Formula	Case	Method	Remark	Total energy minus that of 0.125 rutile TiO2 and 0.875 rutile GeO2 combined [meV per formula unit]
rutile TiO2 with 7 Ti replaced by Ge in a supercell of 8 formula units	one quasi-random realization, no residual stress	HSE06 on r2SCAN+rVV10 geometries	not checked against measurements	39.9